Computed values

| Crystal | Symmetry | Case | Functional | Volume [Å³ per atom] |
|---|---|---|---|---|
| Ga2Al3P3As2 | Imm2 | at 2 GPa | PBEsol | 20.8 |
| Hf3PtS7Te | R3m, rhombohedral | - | MS-PBEl | 23.6 |
| Pd2PtTeS4Se | P1, triclinic | - | optB88-vdW | 20.1 |
| Na3MnH6 | R-3, rhombohedral | - | CHGNet 0.3.0 (machine-learned potential) | 10.5 |